DFT results

low quartz (silicon dioxide), substitutional phosphorus impurity at the silicon site complexed with the oxygen vacancy, charge +1, C1 symmetry, local vibrational mode: the only one, mainly a stretch of O-P, in a phonon gap | r2SCAN meta-GGA (remark: its lab check passed, but had no case like this) | harmonic wavenumber 1015 cm-1 | harmonic wavenumber (¹⁸O in place of ¹⁶O at an O 1.56 Å from the defect's P) 986 cm-1
diamond cubic Si (Fd-3m), N on Si's site next to interstitial O, charge +1, Cs symmetry, local vibrational mode: the 3rd highest of 3 | r2SCAN meta-GGA | harmonic wavenumber 566 cm-1 | harmonic wavenumber (64-site cell, one k-point) 561 cm-1 | harmonic wavenumber (¹⁵N in place of ¹⁴N at the defect's N) 554 cm-1